Crystal; Symmetry; Case; Theory; Remark; Result
tetragonal YZnAsO; P4/nmm, tetragonal; -; r2SCAN; -; "crystal density 5.91 g/cm³; energy above the convex hull of competing phases -24 meV atom⁻¹; atomization energy per atom 4.85 eV atom⁻¹"
triclinic Cu23PdO24; P-1, triclinic; -; r2SCAN+U; -; K_0 156 GPa
tetragonal Ni5Ir4; I4/mmm, tetragonal; (301)-oriented surface; RPBE; -; "DFT (RPBE) adsorption energy for H* -0.47 eV; RPBE adsorption energy of OH 0.25 eV; RPBE adsorption energy difference ΔE_H − ΔE_OH -0.73 eV"
orthorhombic YScAl; Cmcm, orthorhombic; (011)-oriented surface; r2SCAN+rVV10; -; work function 3.24 eV
tetragonal V3Cr2; I4/mmm, tetragonal; (110)-oriented surface; r2SCAN; -; surface energy γ 2.56 J m-2
tetragonal ordered Hg0.5Zn0.5Se; I-42d, tetragonal; (110)-oriented surface; r2SCAN; -; surface energy γ 0.29 J m-2
cubic NbMo15; Pm-3m, cubic; no spin; r2SCAN; -; calculated band gap 0.00 eV
trigonal CaSb4Te7; P-3m1, trigonal; -; HSE06+D3; -; formation energy from the elements -0.40 eV atom⁻¹
rhombohedral MgHfO3; R3c, rhombohedral; (0001)-oriented surface; r2SCAN; may be polar; surface energy γ 1.93 J m-2
Sc2InS; R-3m; -; r2SCAN+rVV10; -; formation energy from the elements -1.34 eV atom⁻¹
monoclinic FeGe3S8F48; C2/m, monoclinic; -; r2SCAN+rVV10; -; volume per atom 13.9 Å3/atom
rhombohedral ordered CdTe0.25S0.75; R3m, rhombohedral; -; the study of doping limits (r2SCAN+rVV10, against HSE06's band edges); -; "CBM energy minus n-type Fermi-level pinning energy -0.53 eV; p-type Fermi-level pinning energy above the valence-band maximum -0.72 eV; larger of the n-type and p-type doping limits -0.53 eV"